Relaxed structures from a DFT study of these cases:
- a regular Si-Si bond with added 2 H near the interface of Si4O5N2 on Si(001)
- a regular Si-Si bond near the interface of Si4O5N2 on Si(001)

They can include metastable forms and reference structures, such as a clean host or a free molecule. Learned potentials proposed many of the starting structures, and made any amorphous part.

A periodic cell (H8N22O54Si154, charge +2), relaxed in r2SCAN:
238
Lattice="11.5491 0 0 0 11.5491 0 -0.5436 -0.5228 28.8671" pbc="T T T"
O 10.908 7.281 0.151
O 0.402 11.374 0.276
O 3.314 11.436 0.305
O 4.979 5.955 0.532
Si 10.305 11.416 0.494
Si 9.366 3.828 0.621
Si 4.501 7.519 0.587
Si 4.953 11.223 0.629
Si 2.11 3.62 0.743
Si 5.314 3.28 0.938
Si 9.478 7.452 1.012
Si 2.222 7.646 0.983
Si 1.843 11.385 1.107
Si 9.573 1.77 1.832
O 5.531 8.009 1.755
Si 5.424 5.298 2.039
Si 1.783 5.603 2.044
Si 9.555 9.584 1.956
Si 5.535 1.402 2.167
Si 9.374 5.525 2.239
Si 1.814 1.838 2.261
Si 5.524 9.592 2.266
Si 1.817 9.46 2.375
Si 7.617 1.709 3.301
Si 11.339 1.858 3.449
Si 7.377 5.606 3.41
Si 7.607 9.632 3.372
Si 3.631 5.568 3.533
Si 11.388 5.56 3.45
Si 11.336 9.466 3.513
Si 3.707 1.734 3.628
Si 3.692 9.549 3.73
Si 7.486 3.653 4.741
Si 7.49 7.605 4.707
Si 11.358 7.511 4.817
Si 11.362 11.441 4.801
Si 7.58 11.453 4.825
Si 3.696 3.684 4.928
Si 11.374 3.707 4.881
Si 3.691 7.519 4.896
Si 3.649 11.44 5.037
Si 9.404 7.53 6.138
Si 5.641 3.675 6.228
Si 9.404 3.708 6.174
Si 1.728 7.533 6.202
Si 5.64 7.556 6.195
Si 5.655 11.425 6.225
Si 9.473 11.433 6.202
Si 1.742 3.68 6.251
Si 1.677 11.432 6.253
Si 1.711 9.476 7.543
Si 9.442 9.472 7.519
Si 1.725 1.774 7.618
Si 5.622 1.765 7.599
Si 9.445 1.791 7.572
Si 1.743 5.627 7.59
Si 5.646 5.629 7.563
Si 9.415 5.633 7.55
Si 5.613 9.483 7.559
Si 3.678 1.753 8.928
Si 7.532 1.761 8.949
Si 3.696 5.635 8.926
Si 11.351 5.631 8.934
Si 3.647 9.495 8.88
Si 7.535 9.49 8.916
Si 11.356 9.484 8.909
Si 11.359 1.777 8.958
Si 7.531 5.634 8.959
Si -0.179 -0.161 10.315
Si 3.658 -0.167 10.29
Si 7.521 -0.158 10.325
Si -0.178 3.693 10.297
Si 3.683 3.678 10.266
Si 7.519 3.683 10.281
Si -0.174 7.587 10.279
Si 3.659 7.597 10.263
Si 7.528 7.586 10.288
Si 9.434 3.645 11.622
Si 1.768 3.659 11.639
Si 5.595 3.687 11.634
Si 9.461 7.61 11.634
Si 5.581 7.663 11.618
Si 1.76 -0.169 11.69
Si 5.563 -0.158 11.667
Si 9.453 -0.153 11.687
Si 1.746 7.561 11.661
Si 9.478 5.616 12.845
Si 5.534 5.697 12.852
Si 5.561 1.76 13.02
Si 1.753 5.588 12.965
Si 1.744 1.757 13.063
Si 9.441 1.762 13.06
Si 1.802 9.466 13.084
Si 5.613 9.527 13.117
Si 9.447 9.498 13.079
Si 7.512 5.776 14.046
Si -0.216 5.439 14.251
Si 3.69 5.675 14.313
Si -0.185 1.711 14.444
Si 7.477 1.727 14.384
Si 3.672 1.815 14.441
Si -0.154 9.424 14.402
Si 3.71 9.463 14.532
Si 7.553 9.629 14.519
Si 7.323 3.86 15.289
Si -0.128 7.366 15.527
Si 7.521 7.552 15.592
Si -0.184 -0.234 15.813
Si 3.737 -0.097 15.823
Si -0.266 3.615 15.837
Si 3.609 3.809 15.751
Si 3.728 7.477 15.875
Si 7.621 -0.011 16.06
Si 9.065 3.858 16.749
Si 5.619 4.446 16.805
Si 9.48 7.086 16.767
Si 5.771 6.799 16.948
Si 1.679 6.882 16.929
Si 1.748 0.181 17.028
H 1.73 1.68 17.046
Si 1.699 4.376 17.064
Si 5.583 -0.041 17.317
N 9.279 5.43 17.409
Si 9.679 -0.033 17.477
O 8.305 2.763 17.789
O 1.363 7.842 18.236
O 5.361 10.115 18.226
N 5.656 1.343 18.443
O 6.039 3.957 18.355
N 9.764 7.636 18.41
O 10.242 1.123 18.537
O 6.265 6.976 18.513
O 9.466 10.243 18.467
Si 6.904 2.606 18.614
O 1.977 3.717 18.555
Si 9.695 6.009 18.938
Si 1.841 -0.049 19.361
Si 9.377 8.938 19.413
O 11.125 5.439 19.456
N 3.556 -0.099 19.638
O 3.409 8.67 19.577
Si 4.422 9.941 19.563
Si 1.801 8.377 19.688
Si 4.542 1.321 19.794
Si 7.128 7.063 19.879
Si 10.866 1.328 20.036
N 1.044 1.492 19.962
Si 1.919 3.043 20.029
N 7.791 8.664 20.015
O 7.403 2.329 20.124
N 8.481 5.927 20.124
N 1.178 9.994 20.058
N 3.485 2.535 20.577
O 1.349 7.105 20.688
O 7.556 -0.299 20.817
Si 0.446 5.701 20.801
O 10.356 9.023 20.762
O 5.404 9.707 20.831
O 10.597 0.002 20.919
O 10.147 2.508 20.903
H 6.153 6.833 20.948
O 1.33 4.303 20.981
Si 7.01 9.747 21.062
Si 7.049 1.188 21.241
Si -0.121 10.193 21.164
N 5.367 1.165 21.362
Si 9.015 5.636 21.716
N 10.75 5.86 22.026
H 2.884 0.556 22.119
Si 3.879 1.631 22.063
O 8.621 4.159 22.244
Si 9.25 2.673 22.263
O 7.996 1.652 22.471
O 8.109 6.665 22.594
O 7.318 9.269 22.605
O 0.509 10.359 22.671
Si 7.239 7.816 23.299
O 5.646 7.413 23.361
O 10.171 2.461 23.574
O 3.957 2.051 23.667
H 1.472 5.003 23.654
Si 10.964 6.161 23.7
O 10.778 7.75 24.045
Si 0.975 10.879 24.143
H 7 4.568 24.218
N 0.869 5.468 24.322
O 3.205 8.093 24.328
O 2.502 -0.1 24.363
O 9.685 5.529 24.498
O 0.058 0.558 24.641
Si 4.696 7.547 24.653
Si 3.568 0.993 24.869
Si 10.48 1.671 24.935
N 7.834 7.748 24.918
N 7.115 4.963 25.146
N 0.858 9.482 25.127
Si 8.41 6.103 25.306
Si 10.885 8.75 25.318
O 4.909 0.286 25.433
O 4.596 6.051 25.374
O 9.775 9.916 25.423
Si 2.183 8.521 25.541
O 9.198 0.929 25.601
H 5.332 3.027 25.842
N 5.371 8.637 25.793
O 11.003 2.762 26.008
Si 1.335 5.591 25.966
Si 7.056 8.826 26.023
N 7.272 10.549 26.03
O 3.026 1.934 26.115
Si 5.772 5.245 26.136
O 1.834 7.097 26.249
Si 8.903 11.021 26.237
O 2.512 4.532 26.458
O 2.956 9.415 26.636
Si 5.926 -0.116 26.653
N 5.13 3.602 26.672
O 10.856 7.9 26.693
N 8.844 6.135 26.95
Si 3.326 3.266 26.96
N -0.003 5.264 26.991
Si 4.442 9.095 27.15
O 6.448 1.294 27.297
Si -0.371 3.623 27.344
Si 10.439 6.51 27.416
O 6.279 5.951 27.489
O 7.398 8.348 27.546
O 9.216 11.016 27.832
N 5.097 10.52 27.88
Si 6.17 2.709 28.021
Si 7.621 6.781 27.973
O 0.851 2.909 28.148
O 4.351 7.839 28.146
O 7.533 3.416 28.442
O 10.001 3.574 28.416
H 1.142 7.349 28.501
H 3.054 1.747 28.587
N 3.223 2.758 28.724

A periodic cell (H8N22O54Si154, charge +2), relaxed in r2SCAN:
238
Lattice="11.5491 0 0 0 11.5491 0 -0.5436 -0.5228 28.8671" pbc="T T T"
O 10.89 7.286 0.144
O 0.402 11.381 0.282
O 3.318 11.436 0.31
Si 10.306 11.402 0.478
O 5.001 5.982 0.553
Si 4.517 7.54 0.6
Si 4.961 11.238 0.621
Si 2.155 3.616 0.75
Si 9.419 3.819 0.676
Si 5.357 3.285 0.906
Si 9.46 7.473 0.999
Si 2.233 7.651 0.982
Si 1.849 11.39 1.109
Si 9.54 1.737 1.831
O 5.531 8.03 1.781
Si 5.431 5.295 2.037
Si 1.805 5.603 2.04
Si 9.556 9.592 1.965
Si 5.529 1.42 2.16
Si 9.361 5.555 2.245
Si 1.825 1.843 2.265
Si 5.526 9.617 2.27
Si 1.821 9.464 2.374
Si 7.593 1.713 3.312
Si 11.341 1.87 3.438
Si 7.366 5.609 3.422
Si 11.4 5.561 3.438
Si 7.606 9.643 3.379
Si 3.64 5.571 3.539
Si 11.342 9.47 3.512
Si 3.71 1.738 3.634
Si 3.693 9.561 3.733
Si 7.494 7.614 4.712
Si 7.485 3.657 4.751
Si 11.357 7.513 4.814
Si 11.356 11.448 4.797
Si 7.581 11.457 4.837
Si 3.695 3.687 4.933
Si 11.367 3.713 4.877
Si 3.697 7.526 4.894
Si 3.651 11.447 5.043
Si 9.407 7.534 6.14
Si 9.474 -0.11 6.208
Si 5.638 3.678 6.235
Si 9.404 3.712 6.179
Si 1.731 7.535 6.198
Si 5.641 7.561 6.198
Si 5.654 11.428 6.233
Si 1.674 -0.108 6.251
Si 1.739 3.685 6.25
Si 1.707 9.481 7.539
Si 9.444 9.476 7.522
Si 1.721 1.78 7.62
Si 5.622 1.768 7.606
Si 9.446 1.795 7.578
Si 1.741 5.631 7.59
Si 5.646 5.633 7.567
Si 9.415 5.638 7.554
Si 5.615 9.485 7.565
Si 3.675 1.756 8.931
Si 3.694 5.637 8.927
Si 11.351 5.634 8.938
Si 3.644 9.498 8.879
Si 7.536 9.492 8.92
Si 11.357 9.487 8.912
Si 7.532 1.763 8.955
Si 11.359 1.781 8.964
Si 7.531 5.636 8.963
Si -0.179 -0.159 10.319
Si 3.655 -0.166 10.291
Si 7.522 -0.157 10.329
Si -0.178 3.696 10.302
Si 3.681 3.68 10.27
Si 7.519 3.686 10.286
Si -0.174 7.59 10.282
Si 3.656 7.6 10.264
Si 7.528 7.588 10.292
Si 9.434 3.647 11.626
Si 1.768 3.66 11.644
Si 5.594 3.688 11.638
Si 9.461 7.611 11.638
Si 5.579 7.665 11.619
Si 1.76 -0.168 11.694
Si 5.561 -0.158 11.669
Si 9.453 -0.152 11.691
Si 1.745 7.562 11.665
Si 9.477 5.617 12.849
Si 5.532 5.699 12.855
Si 5.559 1.76 13.024
Si 1.752 5.589 12.97
Si 1.744 1.757 13.067
Si 9.44 1.763 13.064
Si 1.8 9.466 13.088
Si 5.611 9.527 13.12
Si 9.446 9.498 13.084
Si 7.511 5.777 14.049
Si -0.218 5.44 14.255
Si 3.689 5.674 14.317
Si -0.186 1.71 14.448
Si 7.476 1.725 14.388
Si 3.671 1.813 14.445
Si -0.155 9.424 14.407
Si 3.709 9.462 14.535
Si 7.552 9.627 14.522
Si 7.321 3.859 15.292
Si -0.129 7.366 15.532
Si 7.52 7.551 15.596
Si -0.186 -0.234 15.818
Si 3.735 -0.099 15.827
Si -0.268 3.614 15.841
Si 3.608 3.808 15.755
Si 3.726 7.476 15.879
Si 7.62 -0.014 16.065
Si 9.062 3.856 16.752
Si 5.619 4.444 16.81
Si 9.479 7.085 16.774
Si 1.678 6.879 16.934
Si 1.746 0.176 17.033
H 1.73 1.675 17.05
Si 5.769 6.798 16.952
Si 1.697 4.373 17.069
Si 5.581 -0.046 17.322
N 9.277 5.428 17.411
Si 9.677 -0.038 17.484
O 8.304 2.759 17.79
O 1.362 7.838 18.24
O 5.361 10.108 18.226
N 5.656 1.339 18.444
O 6.039 3.952 18.358
N 9.764 7.631 18.417
O 10.237 1.118 18.544
O 6.263 6.976 18.515
O 9.467 10.236 18.471
Si 6.903 2.6 18.618
O 1.972 3.713 18.558
Si 9.692 6.003 18.943
Si 1.841 -0.057 19.367
Si 9.379 8.933 19.421
O 11.12 5.432 19.46
N 3.557 -0.107 19.633
O 3.409 8.662 19.58
Si 4.422 9.934 19.565
Si 1.8 8.37 19.695
Si 4.541 1.316 19.797
Si 7.124 7.06 19.883
Si 10.865 1.321 20.044
N 1.042 1.484 19.963
Si 1.916 3.036 20.032
N 7.792 8.659 20.02
O 7.406 2.32 20.127
N 8.473 5.919 20.124
N 1.179 9.987 20.063
N 3.481 2.525 20.575
O 1.342 7.097 20.692
O 7.556 -0.306 20.822
Si 0.439 5.693 20.808
O 10.358 9.019 20.77
O 5.405 9.699 20.832
O 10.598 -0.004 20.927
O 10.149 2.501 20.911
H 6.146 6.832 20.949
O 1.322 4.293 20.984
Si 7.01 9.741 21.069
Si 7.046 1.182 21.246
Si -0.117 10.188 21.175
N 5.365 1.159 21.361
Si 9.003 5.627 21.717
N 10.737 5.849 22.028
H 2.89 0.532 22.107
Si 3.872 1.619 22.065
O 8.612 4.149 22.246
Si 9.248 2.667 22.267
O 8 1.641 22.474
O 8.099 6.657 22.595
O 7.32 9.261 22.611
O 0.519 10.355 22.679
Si 7.228 7.805 23.3
O 5.635 7.421 23.364
O 10.168 2.472 23.584
O 3.931 2.058 23.652
H 1.381 4.892 23.681
Si 10.948 6.161 23.7
O 10.774 7.754 24.027
Si 0.986 10.882 24.152
H 7.034 4.395 24.339
N 0.851 5.471 24.32
O 3.2 8.103 24.34
O 2.501 -0.087 24.38
O 9.667 5.537 24.511
O 0.051 0.556 24.636
Si 4.689 7.543 24.662
Si 3.569 1.024 24.88
Si 10.487 1.673 24.937
N 7.822 7.736 24.924
N 0.849 9.484 25.138
N 7.103 4.928 25.198
Si 8.375 6.088 25.31
Si 10.873 8.75 25.303
O 4.904 0.284 25.423
O 4.577 6.055 25.368
O 9.767 9.92 25.404
Si 2.174 8.52 25.549
O 9.202 0.942 25.612
N 5.369 8.641 25.8
O 11.017 2.757 26.016
Si 1.327 5.583 25.962
Si 7.052 8.842 26.011
N 7.269 10.563 26.012
O 3.022 1.946 26.126
Si 5.709 5.195 26.151
O 1.8 7.098 26.247
Si 8.9 11.024 26.223
O 2.47 4.51 26.443
Si 5.928 -0.088 26.633
O 10.797 7.881 26.668
O 2.946 9.407 26.652
N 5.077 3.702 26.78
Si 3.403 3.303 26.921
N -0.01 5.256 27.006
N 8.815 6.074 26.974
Si 4.443 9.115 27.15
O 6.479 1.315 27.282
Si -0.35 3.614 27.352
O 6.266 6.018 27.45
Si 10.421 6.493 27.411
O 7.447 8.388 27.531
H 7.983 4.127 27.558
O 9.221 11.007 27.82
Si 6.07 2.766 27.859
N 5.101 10.546 27.872
Si 7.595 6.821 27.96
O 0.809 2.885 28.21
O 7.558 3.53 28.227
O 4.371 7.88 28.175
O 9.957 3.567 28.378
H 1.138 7.348 28.505
H 3.065 1.754 28.567
N 3.237 2.76 28.718

A periodic cell (H8N22O54Si154, charge +2), relaxed in r2SCAN:
238
Lattice="11.5491 0 0 0 11.5491 0 -0.5436 -0.5228 28.8671" pbc="T T T"
O 10.876 7.288 0.133
O 0.403 11.344 0.275
O 3.322 11.327 0.309
Si 10.315 11.368 0.496
O 5.176 6.039 0.576
Si 4.574 7.546 0.645
Si 4.955 11.263 0.64
Si 2.251 3.555 0.665
Si 9.461 3.817 0.74
Si 5.264 3.292 0.851
Si 9.454 7.46 1.004
Si 2.273 7.588 0.999
Si 1.857 11.342 1.105
Si 9.552 1.716 1.845
O 5.554 8.076 1.832
Si 5.51 5.276 2.038
Si 1.817 5.524 2.013
Si 9.56 9.573 1.986
Si 5.518 1.456 2.143
Si 1.851 1.818 2.217
Si 9.379 5.562 2.284
Si 5.547 9.664 2.295
Si 1.831 9.42 2.37
Si 7.587 1.718 3.306
Si 11.38 1.858 3.424
Si 11.44 5.557 3.442
Si 7.621 9.653 3.407
Si 3.667 5.554 3.504
Si 7.39 5.613 3.46
Si 11.36 9.448 3.52
Si 3.705 1.736 3.627
Si 3.696 9.569 3.738
Si 7.508 7.621 4.735
Si 7.591 -0.076 4.848
Si 7.501 3.651 4.765
Si 11.369 7.5 4.827
Si 11.371 11.44 4.792
Si 3.707 3.688 4.923
Si 11.382 3.702 4.871
Si 3.715 7.514 4.873
Si 3.657 11.453 5.047
Si 9.491 -0.107 6.21
Si 1.753 3.683 6.246
Si 5.643 3.67 6.236
Si 9.423 3.7 6.183
Si 1.753 7.529 6.193
Si 9.421 7.531 6.155
Si 5.644 7.557 6.202
Si 5.66 11.427 6.238
Si 1.683 -0.108 6.255
Si 1.718 9.476 7.538
Si 9.454 9.478 7.526
Si 1.729 1.781 7.622
Si 5.628 1.765 7.611
Si 9.46 1.792 7.587
Si 1.751 5.628 7.589
Si 5.652 5.627 7.569
Si 9.425 5.63 7.559
Si 5.62 9.482 7.567
Si 3.681 1.753 8.935
Si 3.701 5.632 8.931
Si 11.361 5.631 8.94
Si 3.651 9.496 8.883
Si 7.543 9.49 8.922
Si 11.368 9.485 8.914
Si 7.54 1.759 8.958
Si 11.371 1.78 8.972
Si 7.537 5.629 8.964
Si -0.17 -0.162 10.323
Si 3.659 -0.169 10.296
Si 7.526 -0.16 10.333
Si -0.171 3.696 10.308
Si 3.686 3.677 10.275
Si 7.523 3.681 10.291
Si -0.169 7.588 10.284
Si 3.661 7.596 10.267
Si 7.533 7.583 10.293
Si 9.439 3.644 11.631
Si 5.598 3.684 11.644
Si 9.465 7.608 11.64
Si 5.583 7.661 11.621
Si 1.765 -0.171 11.7
Si 5.565 -0.161 11.673
Si 9.458 -0.155 11.693
Si 1.772 3.658 11.65
Si 1.749 7.56 11.669
Si 9.479 5.615 12.853
Si 5.534 5.696 12.86
Si 5.56 1.756 13.03
Si 1.753 5.587 12.975
Si 1.746 1.754 13.073
Si 9.442 1.759 13.068
Si 1.802 9.463 13.093
Si 5.613 9.524 13.123
Si 9.448 9.495 13.087
Si 7.513 5.773 14.054
Si -0.217 5.439 14.26
Si 3.69 5.672 14.322
Si 7.477 1.72 14.394
Si -0.155 9.422 14.412
Si -0.185 1.708 14.453
Si 3.671 1.809 14.453
Si 3.71 9.459 14.54
Si 7.553 9.624 14.525
Si 7.318 3.855 15.296
Si -0.13 7.365 15.539
Si 7.519 7.549 15.601
Si -0.19 -0.236 15.825
Si 3.731 -0.105 15.835
Si -0.271 3.613 15.845
Si 3.604 3.806 15.76
Si 3.723 7.474 15.884
Si 7.616 -0.019 16.072
Si 9.057 3.853 16.756
Si 5.614 4.442 16.813
Si 9.478 7.084 16.778
Si 1.675 6.88 16.943
Si 1.741 0.167 17.043
Si 5.766 6.795 16.953
H 1.728 1.666 17.07
Si 1.692 4.372 17.073
Si 5.577 -0.052 17.33
N 9.272 5.427 17.413
Si 9.672 -0.041 17.491
O 8.297 2.761 17.8
O 5.355 10.104 18.239
O 1.359 7.84 18.251
O 6.03 3.95 18.363
N 9.764 7.627 18.425
N 5.649 1.335 18.453
O 6.257 6.973 18.519
O 9.472 10.233 18.481
O 10.225 1.119 18.554
Si 6.895 2.599 18.623
O 1.961 3.707 18.562
Si 9.687 5.998 18.945
Si 1.831 -0.064 19.379
Si 9.379 8.929 19.429
O 11.114 5.422 19.461
N 3.548 -0.114 19.644
O 3.402 8.658 19.599
Si 4.416 9.929 19.577
Si 1.792 8.365 19.708
Si 4.529 1.31 19.8
Si 7.12 7.056 19.884
N 1.03 1.479 19.975
Si 1.905 3.03 20.034
N 7.789 8.655 20.024
Si 10.853 1.316 20.052
O 7.394 2.321 20.136
N 8.467 5.912 20.127
N 1.172 9.982 20.09
N 3.469 2.519 20.577
O 1.334 7.089 20.701
O 7.546 -0.305 20.82
Si 0.432 5.683 20.809
O 10.35 9.015 20.786
O 5.402 9.693 20.843
O 10.58 -0.01 20.931
O 10.137 2.491 20.934
O 1.314 4.285 20.989
H 6.144 6.829 20.952
Si 7.009 9.739 21.07
Si 7.027 1.178 21.245
Si -0.13 10.189 21.193
N 5.349 1.153 21.369
Si 8.995 5.618 21.718
N 10.728 5.834 22.027
H 2.881 0.523 22.12
Si 3.855 1.618 22.068
Si 9.22 2.657 22.276
O 8.598 4.144 22.257
O 7.967 1.637 22.485
O 8.09 6.649 22.596
O 7.334 9.264 22.613
O 0.485 10.387 22.707
Si 7.228 7.806 23.295
O 5.628 7.454 23.36
O 3.904 2.079 23.648
O 10.109 2.441 23.614
H 1.397 4.9 23.679
Si 10.951 6.148 23.696
O 10.782 7.747 24.008
Si 0.947 10.9 24.186
H 7.016 4.423 24.273
N 0.849 5.461 24.319
O 3.191 8.131 24.338
O 2.448 -0.034 24.41
O 9.669 5.534 24.512
O -0.037 0.527 24.714
Si 4.675 7.562 24.653
Si 3.525 1.079 24.896
N 7.816 7.718 24.923
Si 10.42 1.671 24.98
N 7.09 4.917 25.155
N 0.839 9.486 25.154
O 4.566 6.066 25.333
Si 8.368 6.065 25.304
Si 10.875 8.727 25.291
O 4.893 0.327 25.401
O 9.767 9.908 25.377
Si 2.167 8.524 25.558
O 9.104 0.943 25.683
N 5.356 8.651 25.812
Si 1.335 5.571 25.963
Si 7.043 8.804 26.012
N 7.267 10.534 25.99
O 3.011 1.973 26.145
O 10.903 2.766 26.052
Si 5.691 5.19 26.105
O 1.786 7.1 26.238
Si 8.907 10.96 26.238
O 2.48 4.511 26.418
Si 5.896 -0.16 26.562
H 7.505 1.5 26.593
O 10.76 7.861 26.65
N 5.074 3.7 26.745
O 2.944 9.404 26.664
Si 3.367 3.303 27.023
N -0.008 5.248 27.005
N 8.801 6.031 26.974
O 6.659 1.369 27.1
Si 4.436 9.126 27.175
Si -0.344 3.611 27.38
O 6.259 6.029 27.389
Si 10.413 6.471 27.407
O 7.46 8.374 27.528
H 8.009 4.218 27.594
O 9.207 10.953 27.83
Si 6.062 2.876 27.865
N 5.106 10.593 27.862
Si 7.584 6.8 27.958
O 0.832 2.845 28.156
O 7.589 3.536 28.193
O 4.405 7.923 28.227
O 9.994 3.593 28.447
H 1.188 7.303 28.518
N 3.266 2.988 28.739

A periodic cell (H8N22O54Si154, charge +2), relaxed in r2SCAN:
238
Lattice="11.5491 0 0 0 11.5491 0 -0.5436 -0.5228 28.8671" pbc="T T T"
O 10.903 7.308 0.158
O 0.38 11.347 0.253
O 3.309 11.32 0.271
Si 10.291 11.397 0.515
Si 2.19 3.563 0.649
Si 9.331 3.847 0.602
O 5.174 6.009 0.583
Si 4.566 7.507 0.666
Si 4.87 11.247 0.795
Si 5.183 3.253 0.852
Si 9.464 7.452 1.007
Si 2.264 7.572 1.004
Si 1.824 11.347 1.09
Si 9.563 1.779 1.816
O 5.554 8.054 1.838
Si 5.488 5.23 2.045
Si 1.782 5.515 2.02
Si 9.552 9.572 1.98
Si 5.486 1.466 2.201
Si 1.825 1.819 2.21
Si 9.363 5.526 2.241
Si 1.812 9.419 2.354
Si 5.54 9.615 2.359
Si 7.605 1.712 3.295
Si 11.354 1.846 3.418
Si 7.388 5.597 3.44
Si 11.397 5.551 3.431
Si 7.633 9.64 3.425
Si 3.643 5.541 3.499
Si 11.346 9.447 3.521
Si 3.656 1.729 3.652
Si 3.655 9.558 3.755
Si 7.495 7.596 4.732
Si 7.583 -0.075 4.846
Si 7.494 3.644 4.757
Si 11.354 7.489 4.818
Si 11.363 11.438 4.791
Si 3.687 3.688 4.933
Si 11.372 3.695 4.862
Si 3.693 7.494 4.877
Si 3.636 11.443 5.063
Si 1.733 3.679 6.249
Si 5.635 3.664 6.229
Si 9.415 3.691 6.177
Si 1.731 7.523 6.194
Si 9.411 7.524 6.151
Si 5.631 7.551 6.197
Si 5.651 11.422 6.236
Si 9.482 11.435 6.21
Si 1.662 11.43 6.266
Si 1.706 9.466 7.542
Si 9.443 9.47 7.523
Si 1.719 1.776 7.623
Si 5.62 1.762 7.608
Si 9.453 1.786 7.584
Si 1.739 5.622 7.591
Si 5.642 5.62 7.563
Si 9.417 5.621 7.553
Si 5.61 9.476 7.564
Si 3.674 1.749 8.932
Si 3.693 5.627 8.927
Si 11.35 5.626 8.939
Si 3.643 9.491 8.881
Si 7.534 9.484 8.918
Si 11.356 9.478 8.913
Si 7.533 1.754 8.954
Si 11.362 1.775 8.971
Si 7.529 5.625 8.958
Si -0.177 -0.168 10.32
Si 3.655 -0.173 10.292
Si 7.52 -0.165 10.328
Si -0.177 3.691 10.306
Si 3.681 3.673 10.271
Si 7.518 3.677 10.285
Si -0.177 7.582 10.283
Si 3.656 7.591 10.263
Si 7.527 7.578 10.288
Si 9.433 3.641 11.626
Si 1.769 3.655 11.645
Si 5.594 3.681 11.638
Si 9.458 7.603 11.636
Si 5.579 7.657 11.617
Si 1.76 -0.175 11.695
Si 5.56 -0.164 11.669
Si 9.453 -0.16 11.689
Si 1.745 7.556 11.663
Si 9.476 5.611 12.849
Si 5.532 5.693 12.855
Si 5.558 1.753 13.024
Si 1.752 5.584 12.969
Si 1.744 1.751 13.066
Si 9.44 1.756 13.062
Si 1.801 9.46 13.086
Si 5.611 9.521 13.118
Si 9.445 9.491 13.081
Si 7.511 5.772 14.048
Si -0.217 5.435 14.254
Si 3.689 5.671 14.317
Si -0.186 1.705 14.445
Si 7.476 1.72 14.387
Si 3.67 1.808 14.445
Si -0.155 9.418 14.403
Si 3.709 9.456 14.534
Si 7.552 9.622 14.519
Si 7.32 3.854 15.29
Si -0.127 7.363 15.529
Si 7.52 7.547 15.595
Si -0.187 -0.239 15.815
Si 3.733 -0.105 15.826
Si -0.268 3.609 15.838
Si 3.605 3.804 15.753
Si 3.725 7.472 15.88
Si 7.619 -0.019 16.062
Si 9.063 3.853 16.747
Si 5.615 4.44 16.805
Si 9.482 7.082 16.768
Si 5.77 6.793 16.948
Si 1.676 6.879 16.936
Si 1.743 0.168 17.034
H 1.728 1.667 17.06
Si 1.695 4.371 17.066
Si 5.581 -0.051 17.316
N 9.284 5.425 17.406
Si 9.677 -0.041 17.479
O 8.303 2.759 17.79
O 1.358 7.841 18.243
O 5.361 10.106 18.226
N 5.654 1.335 18.441
O 6.034 3.95 18.355
N 9.772 7.628 18.413
O 10.235 1.12 18.538
O 6.267 6.965 18.512
O 9.474 10.235 18.473
Si 6.9 2.6 18.611
O 1.969 3.707 18.555
Si 9.703 5.999 18.935
Si 1.837 -0.061 19.369
Si 9.384 8.928 19.417
O 11.13 5.429 19.457
N 3.553 -0.111 19.634
O 3.407 8.661 19.581
Si 4.421 9.931 19.562
Si 1.799 8.368 19.698
Si 4.536 1.311 19.789
Si 7.133 7.049 19.876
Si 10.86 1.32 20.036
N 1.038 1.481 19.967
Si 1.915 3.032 20.028
N 7.795 8.652 20.012
O 7.4 2.322 20.122
N 8.486 5.911 20.118
N 1.18 9.985 20.083
N 3.481 2.522 20.571
O 1.352 7.094 20.694
O 7.554 -0.307 20.804
Si 0.45 5.69 20.805
O 10.355 9.016 20.774
O 5.406 9.695 20.828
O 10.584 -0.007 20.914
O 10.143 2.494 20.915
H 6.158 6.82 20.944
O 1.329 4.289 20.984
Si 7.012 9.739 21.052
Si 7.037 1.177 21.229
Si -0.128 10.192 21.178
N 5.359 1.149 21.356
Si 9.021 5.622 21.71
N 10.753 5.849 22.028
H 2.887 0.539 22.118
Si 3.873 1.621 22.06
O 8.616 4.148 22.242
Si 9.228 2.658 22.259
O 7.973 1.639 22.47
O 8.117 6.662 22.572
O 7.328 9.268 22.599
O 0.478 10.393 22.698
O 5.648 7.427 23.337
Si 7.243 7.804 23.272
O 3.952 2.068 23.648
O 10.118 2.428 23.591
H 1.444 4.936 23.684
Si 10.974 6.15 23.702
O 10.802 7.741 24.06
Si 0.945 10.915 24.169
H 7.059 4.432 24.276
N 0.882 5.483 24.324
O 3.226 8.124 24.328
O 2.439 -0.004 24.383
O 9.684 5.52 24.484
Si 4.7 7.514 24.632
O -0.034 0.535 24.715
Si 3.501 1.102 24.893
N 7.841 7.727 24.891
Si 10.429 1.69 24.974
N 0.88 9.505 25.141
N 7.124 4.933 25.154
O 4.603 6.038 25.337
Si 8.405 6.07 25.301
Si 10.923 8.739 25.325
O 9.801 9.911 25.403
O 4.813 0.273 25.465
Si 2.205 8.541 25.541
O 9.127 0.948 25.692
N 5.381 8.618 25.789
O 10.915 2.808 26.014
Si 1.36 5.595 25.972
Si 7.071 8.785 25.98
N 7.288 10.528 25.957
O 3.01 2.008 26.133
Si 5.741 5.168 26.128
O 1.846 7.123 26.242
Si 8.934 10.969 26.243
O 2.503 4.538 26.431
Si 5.955 -0.124 26.487
O 3.003 9.441 26.645
H 7.527 1.522 26.675
O 10.877 7.932 26.718
N 5.095 3.701 26.793
N 8.863 6.175 26.936
Si 3.382 3.325 27.034
N 0.009 5.287 26.998
O 6.64 1.349 27.086
Si 4.456 9.025 27.144
Si -0.385 3.652 27.36
O 6.292 6.046 27.389
Si 10.455 6.529 27.424
O 7.418 8.405 27.532
O 9.155 10.952 27.847
Si 7.624 6.804 27.945
N 5.265 10.489 27.917
Si 6.059 2.882 27.961
O 0.771 2.857 28.148
O 4.409 7.885 28.238
H 6.129 10.063 28.292
O 7.506 3.395 28.397
O 9.948 3.649 28.396
H 1.22 7.297 28.51
N 3.204 2.982 28.738
